HSE06 run on wurtzite AlN (P6_3mc, hexagonal), C-for-Al substitution, total spin moment of 1 μB in the +2 charge state and 0 μB in the +1 charge state (remark: such values missed their lab check) finished: relaxation energy in charge state +1, from the equilibrium geometry of charge state +2 = 1.42 eV
r2SCAN on HSE06 geometries run on Si-I, pair made of substitutional Pt and a Li interstitial defect, charge -1, spin 1, about Cs symmetry, nucleus: Si with 4 Si at 2.35 to 2.37 Å, 3.72 Å from the atom with the most spin, mean of 2 alike (remark: the ground state is unsure; sensitive to the k-mesh; rough, as it's sensitive to the k-mesh; the isotropic part lacks core polarization) finished: isotropic hyperfine constant a(²⁹Si) = -17.6 MHz, anisotropic HF interaction constant b for ²⁹Si (defined by A∥ = a + 2b) = -1.64 MHz
HSE06 ΔSCF run on a-HfO2 on a-SiO2, O atom (bonded to 1 Si at 1.67 Å and 2 Hf at 2.03 to 2.25 Å; 2.9 Å from the defect's centre; 0.2 Å into the amorphous SiO2 from the interface) at an O vacancy with added F (charge +1; 1.2 Å into the amorphous HfO2 from the interface) in a stack (remark: atoms' shifts narrowly missed their lab check; one small model of the interface; includes a wider rearrangement of the stack; includes this model's interface dipole) finished: ΔBE(O 1s) vs. the interior mean of defect-free amorphous HfO2 = 1.39 eV
CCSD(T)//ωB97X-D3(BJ) run on gas-phase dissociative ionization e⁻ + NbEtF4 → NbF4⁺ + C2H5 + 2 e⁻ (remark: not checked against measurements) finished: minimum energy thermochemically required for the reaction at 0 K = 10.48 eV
rev-vdW-DF2 run on 4-atom Co cluster on the β-Si3N4(10-10) surface terminated by 4.5 NH2 and 4.5 NH per nm², most stable cluster geometry obtained, surface reaction not included (remark: the same calculation in r2SCAN+rVV10 missed its lab check; may include a change of the surface itself; an atom lies within the surface; the flat form isn't level) finished: energy cost of splitting off one atom as an isolated adatom = 2.56 eV
harmonic transition-state theory on rev-vdW-DF2 run on reaction Ni(iPr-dad)2* → Ni(iPr-dad)* + iPr-dad* on Ni/Si-terminated NiSi(111) precovered with 3.9 I per nm², 1.54 nm² cell, iPr-dad: 1,4-diisopropyl-1,4-diazabutadiene (remark: this method missed its lab check on clean surfaces' barriers; a lower path may have been missed; may be too fast, as any rise to the separated fragments isn't counted) finished: log10 k_fwd (s⁻¹) at 200 °C = 3.3, log10 k_fwd (s⁻¹) at 300 °C = 4.9, log10 k_fwd (s⁻¹) at 400 °C = 6.1
transition-state theory with Eckart tunneling on PW6B95-D3(BJ)//ωB97X-D3(BJ) run on the gas-phase protolysis Mo(N(CH3)2)4 + CH3CH(CH3)OH → Mo(CH3CH(CH3)O)(N(CH3)2)3 + HN(CH3)2 (remark: the same calculation in ωB97M-V missed its lab check on rates) finished: log₁₀[k_∞(100 °C)/(cm³ molec⁻¹ s⁻¹)] = -18.4, log₁₀[k_∞(200 °C)/(cm³ molec⁻¹ s⁻¹)] = -17.9, log₁₀[k_∞(300 °C)/(cm³ molec⁻¹ s⁻¹)] = -17.5, log₁₀[k_∞(400 °C)/(cm³ molec⁻¹ s⁻¹)] = -17.2
CCSD(T)//ωB97X-D3(BJ) run on gas-phase dissociative ionization e⁻ + Ir(allyl)(CO)2 → Ir(allyl)(CO) + CO⁺ + 2 e⁻ (remark: not checked against measurements) finished: minimum energy thermochemically required for the reaction at 0 K = 16.42 eV
rev-vdW-DF2 run on surface-hydroxylated α-Al2O3(0001) with bridge-bonded OH at an areal density of 15.3 nm⁻², band of the C-C stretch of CH2 bonded to C and Ru (mixed with the umbrella of CH3 bonded to C; scissor of CH2 bonded to C and Ru; the higher in wavenumber of 2 such; one mode per cell) at the reacting site after the step Ru(dmbd)(CO)3 → Ru(dmbd)(CO)2* + CO (dmbd = 2,3-dimethylbutadiene), lateral cell size 1.4 nm² (remark: the product may have lower forms) finished: avg. bond length (stretching bonds) = 1.441 Å
r2SCAN run on Sn impurity at the coincidence interface of (110)-oriented Mo and (0001)-oriented Ru, most open Mo site substituted, 1 solute/1.05 nm², supercell of 15:16 surface cells, relative rotation 24.7°, strain in Ru 3% and 0.9% (remark: not checked against measurements; an idealized interface, with no sites tried inside the Ru) finished: impurity segregation energy with respect to the substitutional position in bulk Mo (negative = attractive) = -0.40 eV
r2SCAN+rVV10 run on model 3 of an O vacancy near the interface of SiO2 on polar 4H-SiC faces, 0.6 Å into the amorphous SiO2 from interface 2, the C face, (000-1), of 4H-SiC against SiO2, total charge 0, reaction: Si-C + HF → Si-F + H-C (remark: one path at one site in one model; may include a change elsewhere in the stack; not checked against measurements) finished: E_IS relative to neutral site + HF(g) = -0.28 eV, energy of the transition state with respect to the neutral site plus free HF = 2.20 eV, energy of the final state with respect to the neutral site plus free HF = -1.09 eV
harmonic transition-state theory on optB88-vdW//rev-vdW-DF2 run on decomposition of TaI5* to TaI4* + I* over aluminum-terminated Al3Ta(110) with preadsorbed hydrogen (17.2 atoms/nm²), simulation cell of 1.4 nm² in the surface plane (remark: the same calculation in rev-vdW-DF2 missed its lab check on clean surfaces' barriers; the surface itself rearranges; it may split as it lands; the search may have missed a lower arrangement of the layer; may include a further rebuilding of the surface; may be too fast, as any rise to the separated fragments isn't counted) finished: log10 k_fwd (s⁻¹) at 200 °C = 11.8, log10 k_fwd (s⁻¹) at 300 °C = 11.9, log10 k_fwd (s⁻¹) at 400 °C = 11.9
one-shot HSE06 on r2SCAN+rVV10 orbitals and geometries run on substrate-free HfO2 film 6 cation layers thick, cut parallel to the (001) plane of the monoclinic P21/c crystal, 2×1 cell, bare, 1 Ba on Hf sites and 1 O vacancy per 53 Å² cell, dopants in the middle layers (remark: not checked against measurements; the k-mesh can miss a band edge) finished: surface ionization potential on the side where the vacuum level lies higher = 8.16 eV, E_vac − E_VBM at the surface with the lower E_vac = 8.05 eV, E_EA on the high-vacuum-level side of the film = 2.87 eV, χ (surface with lower E_vac) = 2.76 eV, theoretical energy band gap (counting any surface states) = 5.29 eV
HSE06 run on β-Ga2O3 (C2/m), S on O's site next to a vacancy of O, on the O site with 3 Ga neighbours at a mean 1.91 Å and the O site with 4 Ga neighbours at a mean 2.01 Å, net spin 0 μB at charge +2 and 1 μB at charge +1, in a metastable form at charge +1 (remark: one charge is never the lowest (negative U); the host also self-traps holes; such energies were too low in their lab check) finished: vertical transition energy for radiative hole capture, initial charge state +1 = 3.05 eV
HISS run on near-interface carbon interstitial in Al2O3/4H-SiC(0001), 1.0 Å into the amorphous Al2O3 from interface 1, the Si face, (0001), of 4H-SiC against Al2O3, bonded to 1 O + 1 Si at charge +2, bonded to 1 Al + 1 H + 1 O + 1 Si at charge -2, Fermi level at the VBM of 4H-SiC, against graphite (remark: one site in one model; includes a wider rearrangement of the stack; not checked against measurements) finished: formation energy (q = +2) = 1.08 eV, formation energy (q = +1) = 2.49 eV, formation energy (q = 0) = 4.23 eV
r2SCAN run on amorphous InGaO_x (In/Ga = 1/5), O atom (bonded to 2 Ga; 3.69 Å from the defect) at interstitial H (charge +1; as a hydroxyl; nearest metals Ga at 2.3 Å, Ga at 2.5 Å, Ga at 2.5 Å, Ga at 2.7 Å and Ga at 3.2 Å) (remark: such values missed their lab check; a learned potential made the glass) finished: ¹⁷O NMR quadrupolar coupling parameter C_Q = -6.73 MHz, EFG tensor asymmetry = 0.56